Computed values

* amorphous InGaZnO4 (a-InGaZnO4), In atom (neighbours O at 2.08, 2.09, 2.13, 2.26 and 2.27 Å; nearest metal Zn at 3.10 Å; 2.35 Å from the defect) at an O vacancy (charge +1; the missing O was bonded to 3 In and 1 Zn; nearest metals In at 2.1 Å, In at 2.3 Å, In at 2.4 Å, Zn at 2.4 Å and Zn at 3.0 Å): HSE06 on r2SCAN geometries (remark: a learned potential made the glass; it may ionize in a larger cell; this form is never the stable one in HSE06) net s spin on the atom (in its PAW sphere) 0.013 electrons, net p spin on the atom (in its PAW sphere) 0.003 electrons, net d spin on the atom (in its PAW sphere) 0.001 electrons